DFT results

At the ωB97M-V//ωB97X-D3(BJ) level, the gas-phase dissociation AlMe2(SMe)⁺ → AlMe(SMe)⁺ + CH3 (remark: not checked against measurements) shows a D(0 K) of 1.40 eV. At the r2SCAN+rVV10 level, polar orthorhombic (Pca21) HfO2 with Te on 12.5% of the cation sites (stress-free, one quasi-random Hf28Te4O64 cell, single domain, axis 1 the long one and 3 along the polarization as counted from fluorite) shows an elastic stiffness coefficient C33, clamped-ion contribution of 429 GPa. At the harmonic transition-state theory on RPBE//rev-vdW-DF2 level, the reaction RhCl(PF3)2* + H* → Rh(PF3)2* + HCl* on the Al/Rh-terminated RhAl(110) surface (remark: only an estimate, as no saddle converged) shows a log10 k_fwd (s⁻¹ per site, unit coverages) at 200 °C of 7.0, a log10 k_fwd (s⁻¹ per site, unit coverages) at 300 °C of 8.1, a log10 k_fwd (s⁻¹ per site, unit coverages) at 400 °C of 8.9 and a 300 °C reverse rate constant per site at unit coverages, log10(k/s⁻¹) of 9.6. According to scalar-relativistic r2SCAN, a neutral Mn atom interacting with a neutral Tl atom in vacuum (energies in the center-of-mass system, collision at zero impact parameter, lowest state found) (remark: not checked against measurements) has a minimum approach distance at an energy of 300 eV of 0.887 Å, a minimum approach distance at an energy of 1000 eV of 0.656 Å and a minimum approach distance at an energy of 3000 eV of 0.475 Å. At the r2SCAN+rVV10 level, the reaction Cl* + H* → HCl(g) (recombinative desorption) at neighbouring atoms of two dimers in one row (Si-Cl and Ge-H) on otherwise clean Si0.75Ge0.25(001)-2×1, strained to the lattice of Si (−1.0%) (2.36 nm² cell) (remark: not checked against measurements; one random arrangement of the alloy) shows an overall reaction energy, products separated of 2.19 eV. According to ωB97M-V//ωB97X-D3(BJ), the dissociation of gaseous IrI(CO)2⁻ into IrI(CO)⁻ and CO (remark: not checked against measurements) has a D(0 K) of 1.21 eV. At the r²SCAN level, TaPt3 intermetallic [No. 11] (structure optimized with r2SCAN, axes chosen so that c > b > a) shows a mean Fermi velocity vF of 4.03 ×10⁵ m/s. At the r²SCAN level, an O atom (bonded to 2 In and 1 Ga; 2.74 Å from the defect) at interstitial H (charge -1; as H on metal; nearest metals Zn at 1.8 Å, In at 1.8 Å, Ga at 2.5 Å, Ga at 3.1 Å and In at 3.2 Å) in amorphous In-Ga-Zn-O (In:Ga:Zn = 2:2:1) (remark: not checked against measurements; a learned potential made the glass; usually not the lowest form at this charge; without the cell's charged background, about 0.2 eV higher per unit of positive charge; with the core hole its sign may differ) shows an O 1s BE shift (initial state only) vs. mean O BE of the defect-free film of -0.52 eV and an O 1s binding energy shift in the initial-state approximation, relative to the same atom without the defect of -0.28 eV.